{"compound": "dissociation of H from adsorbed AlH2(N(CH3)3), leaving AlH(N(CH3)3)* with H* also adsorbed, at Rh(111)", "method": "harmonic transition-state theory on r2SCAN+rVV10//rev-vdW-DF2", "remark": "the same calculation in rev-vdW-DF2 missed its lab check on barriers; the slab's lower magnetic state isn't used", "log10 of the backward rate constant in s⁻¹ (300 °C, per site at unit coverages)": 12.5}
{"compound": "hydroxyl-covered monoclinic HfO2(-111) with OH densities of 2.3 nm⁻² (terminal) and 2.3 nm⁻² (bridging)", "system": "Hf atom (bonded to 3 N and 5 C) of intact adsorbed HfCp(NMe2)3, adsorbate coverage of 0.76 per nm²", "method": "r2SCAN ΔSCF on r2SCAN+rVV10 geometries", "remark": "its lab check passed, but had no case like this; less sure for a transition metal in a compound", "core-level Hf 4f7/2 binding-energy shift (relative to the substrate's own line) [eV]": -0.10, "initial-state part of the Hf 4f7/2 shift (relative to the substrate's own line) [eV]": 0.00, "final-state (screening) part of the Hf 4f7/2 shift (relative to the substrate's own line) [eV]": -0.10}
{"compound": "tetragonal (P42/nmc) HfO2 with Y on 6.25% of the cation sites and compensating vacancies on 1.56% of the O sites", "system": "clamped to the polar phase's (001) plane at +1% biaxial strain, in its own lowest orientation, one quasi-random Hf30Y2O63 cell", "method": "PBEsol", "remark": "the same calculation in r2SCAN+rVV10 missed its lab check; the tetragonal cell is distorted, and is tetragonal only on average", "mean static permittivity (at fixed strain)": 29.4, "static permittivity normal to the film (at fixed strain, with its fourfold axis in the film's plane)": 29.4, "lowest principal static permittivity (at fixed strain)": 18.2, "middle principal static permittivity (at fixed strain)": 28.8, "highest principal static permittivity (at fixed strain)": 41.1}
{"compound": "amorphous In-Ga-Zn oxide (In:Ga:Zn = 1:1:4)", "system": "O atom (neighbours Zn at 1.93 Å (which has 4 O), Zn at 1.97 Å (4 O), In at 2.04 Å (5 O); 2.77 Å from the defect) at interstitial H (charge -1; as H on metal; nearest metals Zn at 1.6 Å, Zn at 2.0 Å, Zn at 2.5 Å, Zn at 2.7 Å and Zn at 3.1 Å)", "method": "r2SCAN ΔSCF", "remark": "not checked against measurements; a learned potential made the glass; usually not the lowest form at this charge; without the cell's charged background, about 0.2 eV higher per unit of positive charge", "core-level O 1s binding-energy shift (relative to its element's mean in the defect-free film) [eV]": -0.78}